Relaxed structures from a DFT study of N on P's site next to a vacancy of P in InP (F-43m)

They can include metastable forms and reference structures, such as a clean host or a free molecule. Learned potentials proposed many of the starting structures, and made any amorphous part.

A periodic cell (In128NP126, charge -1), relaxed in DD-r2SCAN (10.3% exact exchange):
255
Lattice="-11.784 11.784 11.784 11.784 -11.784 11.784 11.784 11.784 -11.784" pbc="T T T"
P 10.282 10.283 -7.385
P 7.379 13.259 -7.368
In 8.811 8.824 -5.901
In 14.711 8.821 -5.899
In 11.753 11.741 -5.901
In 5.903 17.661 -5.877
P 13.248 4.44 -4.421
P 4.428 7.375 -4.418
P 10.291 7.361 -4.419
P 16.203 7.361 -4.416
P 7.381 10.331 -4.415
P 13.246 10.289 -4.415
P 4.417 13.254 -4.419
P 4.418 19.142 -4.419
In 11.763 2.982 -2.937
In 17.671 2.97 -2.947
In 2.96 5.894 -2.939
In 8.813 5.899 -2.936
In 14.719 5.901 -2.925
In 11.771 8.824 -2.938
In 5.898 8.856 -2.939
In 2.94 11.788 -2.937
In 8.878 11.813 -2.949
In 5.901 14.725 -2.948
P 1.469 1.475 -1.463
P 19.146 1.501 -1.47
P 4.421 4.41 -1.462
P 16.213 4.443 -1.45
P 1.492 7.363 -1.455
P 7.347 7.369 -1.454
P 4.419 10.32 -1.459
P 10.302 10.301 -1.463
P 7.38 13.256 -1.47
P 4.418 16.202 -1.482
P 13.232 1.533 -1.446
P 10.277 4.433 -1.448
P 13.223 7.352 -1.437
In 2.94 2.951 0.025
In 8.812 2.952 0.033
In 14.722 2.983 0.023
In 0.024 5.893 0.035
In 5.875 5.891 0.029
In 2.963 8.837 0.032
In 8.822 8.839 0.03
In 14.718 8.826 0.018
In 0.013 11.755 0.042
In 5.903 11.783 0.021
In 2.939 14.734 -0.005
In 2.935 20.62 -0.01
In 11.723 5.903 0.058
P 4.407 1.445 1.473
P 10.303 1.465 1.478
P 16.203 1.492 1.471
P 22.09 1.47 1.469
P 1.489 4.432 1.519
P 7.322 4.41 1.522
P 13.234 4.436 1.502
P 4.419 7.364 1.516
P 1.49 10.282 1.536
P 7.346 10.292 1.514
P 13.233 10.319 1.462
P -1.472 13.252 1.481
P 4.423 13.274 1.473
P 1.453 16.215 1.455
P 1.46 22.093 1.472
P 10.219 7.343 1.559
P -1.37 7.376 1.577
In 8.831 -0.012 2.949
In 14.725 -0.017 2.907
In 20.608 -0.014 2.924
In 11.749 8.846 2.948
In 8.841 11.792 2.937
In -0.004 14.74 2.946
In 5.918 14.769 2.904
In 2.935 17.682 2.928
In -0.055 20.604 2.89
In 2.932 -0.004 2.967
In -0.003 2.93 2.954
In 5.843 2.919 2.984
In 11.754 2.952 2.961
In 17.685 2.955 2.952
In -2.864 5.887 3.014
In 2.955 5.911 3.03
In 14.719 5.901 2.971
In 5.888 8.814 3.036
In -2.914 11.759 2.968
In 2.96 11.797 2.969
In 8.686 5.907 3.09
In 0.159 8.773 3.144
P 4.413 -1.491 4.419
P 10.325 -1.49 4.399
P 16.204 -1.468 4.404
P 7.348 1.449 4.426
P 1.438 1.453 4.448
P 13.25 1.459 4.4
P 10.269 4.417 4.443
P 16.2 4.418 4.429
P -4.389 7.348 4.449
P 13.232 7.374 4.429
P 10.263 10.29 4.434
P 4.439 10.356 4.448
P 1.477 13.283 4.422
P 7.397 13.321 4.385
P -1.499 16.218 4.394
P 4.428 16.221 4.396
P 1.441 19.152 4.387
P 4.322 4.328 4.463
P -1.366 4.426 4.501
P -1.427 10.294 4.453
P 7.119 7.259 4.653
P 1.717 7.379 4.723
In 11.803 -5.877 5.885
In 8.837 -2.942 5.881
In 14.736 -2.941 5.885
In 5.841 0.019 5.906
In 11.778 -0.005 5.886
In 17.68 0.003 5.885
In -2.909 2.937 5.889
In 8.79 2.945 5.91
In 14.719 2.934 5.887
In 11.752 5.894 5.905
In -2.868 8.783 5.919
In 8.741 8.809 5.894
In 14.719 8.834 5.901
In -5.868 11.768 5.891
In 0.038 11.788 5.911
In 11.753 11.774 5.889
In 5.931 11.857 5.854
In -2.947 14.732 5.886
In 2.957 14.754 5.892
In -0.02 17.681 5.878
In 2.736 3.017 6.006
In 0.26 5.711 6.073
In 5.427 5.772 6.268
In 3.359 8.895 6.285
N 1.481 4.316 7.301
P 7.353 10.371 7.346
P 13.271 -7.359 7.363
P 7.374 -7.343 7.368
P 10.319 -4.41 7.363
P 7.348 -1.472 7.359
P 13.259 -1.473 7.365
P -1.406 1.505 7.366
P 4.353 1.505 7.368
P 10.292 1.459 7.365
P -4.397 4.405 7.367
P 7.297 4.384 7.394
P 13.24 4.408 7.364
P -1.363 7.286 7.359
P 10.265 7.363 7.363
P -4.377 10.286 7.357
P 1.511 10.335 7.388
P 13.241 10.313 7.366
P -7.356 13.243 7.361
P -1.464 13.269 7.365
P 4.421 13.283 7.365
P -4.427 16.2 7.365
In 3.08 5.582 8.309
In 5.531 8.92 8.451
In 0.208 3.098 8.629
In 11.792 -8.826 8.842
In 8.853 -5.881 8.85
In 11.803 -2.956 8.848
In 2.95 -0.02 8.841
In 8.85 -0.039 8.848
In 11.753 2.943 8.843
In -2.905 5.89 8.824
In 8.743 5.912 8.827
In 14.718 5.887 8.833
In -5.88 8.834 8.825
In 0.078 8.799 8.833
In 11.752 8.833 8.822
In -2.92 11.774 8.838
In 8.824 11.808 8.832
In -5.89 14.719 8.844
In 5.908 -2.96 8.854
In 5.895 2.875 8.893
In 2.912 11.849 8.871
P 1.673 7.215 10.045
P 7.137 7.453 10.087
P 1.474 1.512 10.241
P -1.369 4.406 10.212
P 4.36 4.37 10.249
P 10.328 -7.349 10.328
P 4.417 -1.498 10.322
P 10.333 -1.497 10.335
P 7.381 1.409 10.34
P 13.238 1.467 10.325
P 10.259 4.433 10.288
P -4.396 7.363 10.289
P 13.238 7.366 10.299
P -7.365 10.301 10.299
P -1.43 10.287 10.288
P 10.28 10.31 10.295
P 4.404 10.351 10.28
P -4.41 13.245 10.315
P 7.402 -4.411 10.35
In 0.126 5.9 11.644
In 8.695 8.82 11.645
In 0.007 0.031 11.736
In -2.873 2.96 11.718
In 5.838 5.905 11.658
In 2.954 8.775 11.654
In 8.84 -8.823 11.791
In 5.919 -5.885 11.818
In 5.9 -0.047 11.811
In 2.958 2.913 11.77
In 8.829 2.936 11.784
In -5.88 5.9 11.759
In 11.745 5.894 11.761
In -2.913 8.83 11.764
In -5.892 11.769 11.779
In 0.003 11.783 11.78
In 5.878 11.796 11.763
In 11.765 11.771 11.775
In 8.904 -2.97 11.855
P -1.46 1.477 13.241
P -4.37 4.432 13.198
P 1.489 4.413 13.225
P 7.319 4.439 13.19
P -1.391 7.341 13.172
P -7.363 7.364 13.24
P 4.409 7.355 13.21
P 10.223 7.383 13.17
P -4.405 10.294 13.241
P 1.501 10.268 13.187
P 7.341 10.308 13.226
P 7.41 -7.344 13.303
P 4.421 -4.421 13.28
P 7.389 -1.502 13.291
P 4.42 1.441 13.261
In 2.939 -0.019 14.737
In 5.895 2.945 14.703
In 0.013 2.956 14.71
In -2.894 5.904 14.673
In 2.956 5.884 14.702
In 8.801 5.893 14.682
In -5.887 8.833 14.719
In 0.022 8.831 14.691
In 5.867 8.831 14.694
In 5.911 -2.968 14.762
P 4.422 -1.486 16.214
P 1.46 1.462 16.2
P 7.374 1.469 16.191
P -1.448 4.44 16.186
P 4.417 4.406 16.19
P -4.391 7.358 16.17
P 1.492 7.368 16.185
P 7.34 7.359 16.181
In 2.946 2.932 17.67
In -2.926 2.984 17.669
In -5.88 5.903 17.661
In 5.881 5.886 17.668
P -1.472 1.496 19.148
In 2.939 0.001 20.622
